Calculated properties

A pair made of an interstitial F atom and Sr on the Hf site in monoclinic hafnia [P21/c, monoclinic] (charge -3, atom: Sr with 7 O at 2.31 to 2.52 Å and 1 F at 2.48 Å, part of the defect) was studied in r2SCAN meta-GGA, where its Bader charge of Sr (ground state) equals 1.59 e.
SrF2 (strontium fluoride) [Fm-3m, cubic] (C1 (fluorite) crystal structure) was studied in r2SCAN meta-GGA, where its Bader charge of Sr (on the site beside 8 F) equals 1.72 e and its Bader charge of F (on the site beside 4 Sr and 6 F) equals -0.86 e.
A pair made of an interstitial H atom and Sr on the Hf site in HfZrO4 (HZO) [Pc, monoclinic] (polar orthorhombic phase, Hf and Zr in alternate (001) planes, charge -3, atom: Sr with 7 O at 2.34 to 2.51 Å and 1 H at 2.40 Å, part of the defect) was studied in r2SCAN meta-GGA, where its Bader charge of Sr (ground state) equals 1.57 e.